Computed values

amorphous SiO2 surface bearing 1.4 free OH groups per square nanometer, etch step (*O)3Si(OH) + HCl(g) → (*O)3SiCl + H2O(g) (HCl replacing OH), surface Si with pre-reaction bonds to O of 1.62, 1.63, 1.65 and 1.66 Å, of which the 1.62 Å one breaks, lateral cell area 1.45 nm² by RPBE//r2SCAN+rVV10 (remark: not checked against measurements; one patch of a glass that a learned potential made; one site of one small amorphous model; the surface is metastable, as it has a lower form) -> energy of adsorption before reaction (negative = favourable) -0.01 eV, net energy change from isolated reactants to isolated products 0.10 eV, reaction energy from separated reactants to adsorbed products 0.75 eV, desorption energy of the gas-phase product -0.66 eV